S-doped TiSi(111)/Si(001) interface (S on Si site), 1.12×10¹⁴ per cm² by DFT (r2SCAN) (remark: a lone dopant may differ; an idealized interface; this method failed its lab check) -> E(solute at interface) − E(solute in bulk TiSi) -1.12 eV, dopant-induced shift of the electron Schottky barrier -0.03 eV
Br as an interstitial at the interface of Si0.75Ge0.25 on Si(110), 1.19×10¹⁴ per cm² by DFT (r2SCAN) (remark: another sort of site lies lower; the alloy is an ordered stand-in) -> energy of segregation from the silicon interior to the interface -0.09 eV, E(solute at interface) − E(solute in bulk Si0.75Ge0.25) 0.02 eV, partitioning energy (bulk Si0.75Ge0.25 minus bulk Si) -0.11 eV
Ge in place of Ga at the interface of Pt(001) on GaN(0001), 1.42×10¹⁴ per cm² by DFT (r2SCAN) (remark: the reference site may not be converged; a lone dopant may differ; an idealized interface; this method failed its lab check on Si and Ge) -> E(solute at interface) − E(solute in bulk GaN) -1.71 eV
interstitial hydrogen at the interface between SiO2 and Si(001), in a structural model that includes a dimer, 1.69×10¹⁴ per cm² by DFT (r2SCAN) (remark: an idealized interface; this method failed its lab check) -> energy of segregation from the silicon interior to the interface -0.79 eV, upward shift of the SiO2 band edges relative to silicon caused by the dopant -0.15 eV
interfacial Na interstitial in the abrupt model of SiO2 on Si(001), 1.69×10¹⁴ per cm² by DFT (r2SCAN) (remark: a lone dopant may differ; an idealized interface; this method failed its lab check) -> energy of segregation from the silicon interior to the interface -2.17 eV
In-doped NiGe(010)/Ge(001) interface (In on Ge site), 1.55×10¹⁴ per cm² by DFT (r2SCAN) (remark: an idealized interface; this method failed its lab check) -> energy of segregation from the germanium interior to the interface -0.84 eV, E(solute at interface) − E(solute in bulk NiGe) -0.27 eV, partitioning energy (bulk NiGe minus bulk Ge) -0.56 eV
Zn_Ge or Zn_Si at the Ge/Si(111) interface, 1.95×10¹⁴ per cm² by hybrid DFT (HSE06) -> energy of segregation from the silicon interior to the interface -0.91 eV, energy of segregation from the germanium interior to the interface 0.10 eV, partition energy ΔE_part (in Ge relative to in Si) -1.00 eV
Te substituting for Si at the NiSi2(110)/Si(110) interface, 1.59×10¹⁴ per cm² by hybrid DFT (HSE06) (remark: an idealized interface; the same calculation in r2SCAN failed its lab check) -> energy of segregation from the silicon interior to the interface -1.36 eV, E(solute at interface) − E(solute in bulk NiSi2) -1.55 eV, partitioning energy (bulk NiSi2 minus bulk Si) 0.19 eV, dopant-induced shift of the electron Schottky barrier -0.18 eV
Se in place of Si at the interface of ScSi(010) on Si(001), 0.42×10¹⁴ per cm² by DFT (r2SCAN) (remark: an idealized interface; this method failed its lab check) -> energy of segregation from the silicon interior to the interface -2.70 eV, E(solute at interface) − E(solute in bulk ScSi) -0.44 eV
interfacial H interstitial in a β-phase Si3N4 film on Si(111), 1.95×10¹⁴ per cm² by hybrid DFT (HSE06) (remark: an idealized interface; this method failed its lab check) -> energy of segregation from the silicon interior to the interface -1.89 eV, upward shift of the Si3N4 band edges relative to silicon caused by the dopant -0.11 eV
B in place of Si at the interface of Ti3SiC2(0001) on 4H-SiC(0001), 3.05×10¹⁴ per cm² by hybrid DFT (HSE06) (remark: the reference site may not be converged; a lone dopant may differ; an idealized interface; the same calculation in r2SCAN failed its lab check on Si and Ge) -> E_interface − E_bulk(4H-SiC) of the dopant -2.04 eV, E(solute at interface) − E(solute in bulk Ti3SiC2) -1.21 eV, energy of transferring the impurity from bulk 4H-SiC into bulk Ti3SiC2 -0.82 eV
type-B NiSi2(111)/Si(111) interface with Sn substituted for Si, 0.49×10¹⁴ per cm² by DFT (r2SCAN) (remark: an idealized interface; this method failed its lab check) -> energy of segregation from the silicon interior to the interface -0.15 eV, E(solute at interface) − E(solute in bulk NiSi2) -0.77 eV, dopant-induced shift of the electron Schottky barrier -0.02 eV